Calculations on the band of the wag of NH2 bonded to Hf and Si (mixed with the twist of NH2 bonded to Hf and Si; one mode per cell) at the reacting site after the step N-H* + HfCl4 → N-HfCl3* + HCl on β-Si$_{3}$N$_{4}$(10-10) with surface densities of 4.5 nm⁻² for NH$_{2}$ and 4.5 nm⁻² for NH (1.3 nm² cell) with DFT-PBEsol (remark: not checked against measurements; the product may have lower forms) yield an infrared intensity (per cell, field normal to the surface) of 40 km/mol.
Calculations on an O atom (neighbours Ga at 1.88 Å (which has 5 O), Zn at 1.92 Å (4 O), In at 2.07 Å (5 O)) in a-InGaZnO (In:Ga:Zn = 4:1:1) (defect-free, quenched sample 5, rearranged to a lower form, 1 eV broadening, energy scale calibrated to ZnO's measured peak) with r2SCAN with half a core hole (remark: not checked against measurements; a learned potential made the glass) yield a peak cross-section of the O K-edge absorption (1st of 4 peaks) of 1.05 Mb, a peak cross-section of the O K-edge absorption (2nd of 4 peaks) of 0.87 Mb, a peak cross-section of the O K-edge absorption (3rd of 4 peaks) of 0.64 Mb and a peak cross-section of the O K-edge absorption (4th of 4 peaks) of 0.58 Mb.
With rev-vdW-DF2, we obtain for an adlayer of Me-amd on Co/Si-terminated CoSi2(110) (1.62 nm² cell, Me-amd: N,N'-dimethylacetamidinate) a work function (0.6 per nm²) of 4.18 eV, a mean Bader charge per adsorbate (0.6 per nm²) of -0.63 e, a work function (1.2 per nm²) of 3.52 eV, a mean Bader charge per adsorbate (1.2 per nm²) of -0.67 e, a work function (1.9 per nm²) of 3.03 eV and a mean Bader charge per adsorbate (1.9 per nm²) of -0.70 e.
With r2SCAN molecular dynamics, we obtain for one impact of a neutral 50 eV Ar atom on clean monoclinic HfO$_{2}$(-111) surface (incident at 30° from the normal, on a line that passes 1.97 Å from O 1.0 Å below the top and 0.48 Å from Hf 1.5 Å below the top, slab at 0 K, depths below the host's highest atom, negative above it) (remark: one trajectory, not a mean) a depth of the projectile (at 27.9 fs) of 0.11 Å, a depth of the projectile (at 40.9 fs) of -0.84 Å, a depth of the projectile (at 52.3 fs) of -1.95 Å, a depth of the projectile (at 58 fs) of -2.50 Å and a depth of the projectile (at 69.4 fs) of -3.62 Å.